Simulation summary

Crystal	Space group	Case	Method	Remark	Result
PtIrCu2Al6	P3m1	-	HSE06	doubtful: it includes the strain energy of another functional's geometry	formation energy -0.71 eV atom⁻¹
Ru7Rh2Ni	P3m1	-	PBEsol	-	wavenumber of the lowest-lying optical phonon at the Brillouin zone centre (negative if imaginary) 47.18 cm⁻¹
Ga2IBr	C2/m	-2.4% biaxial strain in the (001) plane, other dimensions held	HSE06+D3	-	calculated min. direct gap 1.537 eV; energy difference ΔE with respect to the unstrained lattice 8.449 meV atom⁻¹; mean biaxial stress (tension positive) -1.466 GPa
Ti6Al2O	Fm-3m	on the lattice of Ti6In2O	HSE06	-	calculated E_gap 0.33 eV